Simulation summary

* Li11 O16 Ti5 [#2], (11̄2)-oriented surface: r2SCAN meta-GGA ΔE_H* (anion site) -2.15 eV
* Ca1 O7 V3 [#62], (100)-oriented surface: r²SCAN+U ΔE_H* (anion site) 0.22 eV
* O9 Sc1 Sr2 V2 [#11], (102̄)-oriented surface, on: anion: r²SCAN+U ΔE_H* (anion site) -0.40 eV
* Li4 Ni1 O12 Sn4 [#4], (001)-oriented surface: r2SCAN meta-GGA ΔE_H* (anion site) -2.13 eV
* Ba3CrO5 [I4/mcm], (101) surface, on: anion: r²SCAN+U ΔE_H* (anion site) -0.99 eV
* InWO4 [Cmmm], (010) surface, on: anion: r²SCAN+U ΔE_H* (anion site) -0.38 eV
* PbHfO4 [P2/c], (010) surface, on: anion: r2SCAN meta-GGA ΔE_H* (anion site) -1.70 eV
* Mg3 Ni4 O8 [#166], (022̄1)-oriented surface, on: anion: r²SCAN+U ΔE_H* (anion site) -1.96 eV
* Ga1 O8 Ti3 [#2], (111)-oriented surface, on: anion: r²SCAN+U ΔE_H* (anion site) -1.39 eV
* O16 Sc1 Sr8 V3 [#2], (001)-oriented surface, on: anion: r²SCAN+U ΔE_H* (anion site) -0.89 eV
* K2 Ni1 O2 [#139], (110)-oriented surface, on: anion: r²SCAN+U ΔE_H* (anion site) -0.38 eV
* PbMgMo3O12 [P21/c], (001) surface, on: anion: r2SCAN meta-GGA ΔE_H* (anion site) -1.65 eV
* Al3 Mo4 O20 Ta1 [#2], (112)-oriented surface, on: anion: r²SCAN+U ΔE_H* (anion site) -2.94 eV
* Ti3WO9 [C2], (100) surface, on: anion: r²SCAN+U ΔE_H* (anion site) -0.90 eV
* SrPbSiO5 [C2/c], (100) surface, on: anion: r2SCAN meta-GGA ΔE_H* (anion site) -1.36 eV
* molybdenum trioxide [#19], (011)-oriented surface, on: anion: r2SCAN meta-GGA ΔE_H* (anion site) -0.53 eV